Simulation summary

We ran r2SCAN on an In atom (bonded to 6 O; 3.92 Å from the defect) at an O vacancy (charge 0; the missing O was bonded to 2 In and 1 Ga; nearest metals Ga at 1.6 Å, In at 1.9 Å, In at 2.6 Å, Ga at 3.1 Å and In at 3.6 Å) in amorphous In-Ga oxide (In:Ga = 2:1) (remark: not checked against measurements; a learned potential made the glass; with the core hole its sign may differ) and found that its In 1s BE shift (initial state only) vs. mean In BE of the defect-free film is -0.23 eV and its initial-state contribution to the In 1s binding energy shift, referenced to the same atom with no defect present is 0.00 eV.
When the Ca-Ca pair (CaAl–CaAl) in 2H-AlN (charge -1, spin 1/2, about Cs symmetry, nucleus: Al with 4 N at 1.84 to 1.91 Å, 2.99 Å from the atom with the most spin) is calculated with DD-PBE0 on HSE06 geometries (remark: the isotropic part lacks core polarization), the isotropic component of the aluminum-27 hyperfine interaction is 0.56 MHz and the b(²⁷Al) = (A_∥ − A_iso)/2 is 0.46 MHz.
We ran r2SCAN on the S-Se pair (SSi–SeSi) in diamond cubic Si (spin-polarized, total moment 1 μB at charge state +1 and 0 μB at charge state 0) (remark: depends on the cell's size) and found that its generalised configuration coordinate offset ΔQ between the +1 and 0 charge states is 0.45 amu^½ Å and its maximum ionic displacement between the +1 and 0 charge states is 0.02 Å.
We ran DD-r2SCAN on the N-vacancy pair (NC–VSi) in 4H-SiC (hk pair with h on the C sublattice and k on the Si sublattice, net magnetic moment 2 μB when the charge is -1 and 1 μB when it is -2) (remark: such values missed their lab check) and found that its vertical photoluminescence energy for electron capture at charge -1 is 0.69 eV, its vertical defect-to-conduction-band transition energy, initial charge -2 is 1.38 eV, its vertical emission energy for recombination of a valence band hole with the defect in charge state -2 is 2.12 eV and its Franck-Condon photoionization energy for hole release from charge -1 is 2.82 eV.
We ran rev-vdW-DF2 on the reaction Hf(NH2)CpCl3* → Hf(HCl)Cp(NH)Cl2* on Hf/N-terminated HfN(100) (remark: this method puts whole depositions too far uphill; an adsorbate's ring lies on the surface, and has nearly left its metal) and found that its reaction energy at infinite separation of the adsorbed species is 1.73 eV.
When a C atom (bonded to 3 H and Si; one of 2 alike) of intact adsorbed SiMe2Cl2 on pristine TiN(100) (surface coverage 0.86 nm⁻²) is calculated with r2SCAN on r2SCAN+rVV10 geometries (remark: partly dissociated, with a bond stretched by over 18%; at best metastable, as a reacted form is lower), the ground-state QTAIM charge of C is -0.79 e, the Bader charge of C with the core hole (hole charge included) is -1.45 e and the screening electrons gained by the adsorbate with the core hole (Bader count, which overstates charge transfer) is 0.39.
We ran PBE0-D3(BJ)/SMD//B3LYP-D4 with no outer waters and a literature proton hydration energy on the aqueous equilibrium [Zr(HPO4)(H2PO4)(OH)(H2O)4] ⇌ [Zr(HPO4)2(OH)(H2O)2]⁻ + 2 H2O + H⁺ (ligand, in any protonation state: phosphate) (remark: the same calculation in ωB97M-V/SMD missed its lab check; the method's mean absolute error on like measurements is 4.1 log units) and found that its acid dissociation exponent at 25 °C is 1.1.
When a near-interface N dangling-bond defect (N bonded to two Si) with additional H in Si3N4/Si(001) (z = 3.3 Å into amorphous Si3N4, with z = 0 at interface 2) is calculated with r2SCAN (remark: one site in one model; a lower structure may be missing; not checked against measurements), the E_b vs. free H atom (E_F = E_V of Si, positive if bound) is 4.22 eV, the binding energy E_b with respect to a free H atom (E_F at Si mid-gap, E_b > 0 if bound) is 3.84 eV and the binding energy referenced to a single H atom in vacuum (n-type limit with E_F at the Si CBM, positive for exothermic binding) is 3.46 eV.
When P21/c-phase Hf0.5Zr0.5O2 with 12.5% of cation sites Gd, 6.25% of cation sites Si and 3.12% of O sites vacant to compensate charge (fully relaxed, single Hf13Zr13Gd4Si2O62 SQS) is calculated with r2SCAN+rVV10, the tr(ε^S)/3 (static, relative) is 17.7, the lowest principal low-frequency permittivity at constant strain, electronic plus ionic is 15.5, the intermediate principal component of the static permittivity tensor (clamped) is 18.4 and the greatest principal value of the static relative permittivity tensor at zero strain change is 19.3.
We ran r2SCAN+rVV10 on the band of the antisymmetric deformation of CH3 bonded to three Ru (4 modes per cell) at the reacting site before the step AlMe2* → AlMe* + Me* (earlier: AlMe3 monomer dissociates at its bond to Me) on pristine Ru(0001) slab (slab model with a cell area of 1.0 nm²) (remark: such values missed their lab check in r2SCAN+rVV10; one Me had left the Al atom beforehand, which the equation doesn't show; other bonds also changed, which the equation doesn't show) and found that its harmonic freq. (intensity-weighted avg.) is 1317 cm^-1 and its ν̃_harm with H replaced by ²H is 956 cm^-1.
We ran DD-RSH-CAM on the Ta interstitial (Ta(i)) in cubic magnesium zinc selenide MgZn7Se8 [F-43m, #216] (ordered phase of the alloy) and found that its d_NN(Ta–Se) at q = +5 is 2.39 Å, its d_NN(Ta–Se) at q = +3 is 2.66 Å, its d_NN(Ta–Se) at q = +2 is 2.75 Å and its d_NN(Ta–Zn) at q = +1 is 2.54 Å.
When HF adsorbed on Co/Si-terminated CoSi2(110) is calculated with detailed balance with unit sticking on r2SCAN+rVV10//rev-vdW-DF2 (remark: the same calculation in rev-vdW-DF2 missed its lab check on binding energies), the log10 k_des (s⁻¹) at 200 °C is 11.0, the log10 k_des (s⁻¹) at 300 °C is 11.4 and the log10 k_des (s⁻¹) at 400 °C is 11.7.